1. SrIrZnO5 (C2/c, No. 15), neutral antisite Sr on the Zn sublattice (SrZn), 32-atom simulation cell: DFT-r2SCAN largest on-site spin moment 1.246 μB
2. In4BSb5 (Cm, No. 8), Cd atom occupying an In lattice site (CdIn) (site 1 of 2), site fraction 1/12: DFT (LDA) (remark: doubtful: it includes the strain energy of another functional's geometry) substitutional energy 0.38 eV
3. YInGaN3, (100)-oriented film, thickness t ≈ 11 Å (ordered-cell indices), P substitution at the outermost N sites: DFT-PBEsol E_vac − E_VBM 5.54 eV
4. Cs2Bi2O5 (P1), N substituting for O (site 5 of 5), 10% N: DFT-HSE06 (remark: doubtful: the run may have ended in a false, metastable or unconverged electronic or spin state) theoretical HOMO-LUMO energy gap ΔEHL 0.000 eV, total spin magnetic moment of the cell 0.000 μB, largest on-site spin moment 0.000 μB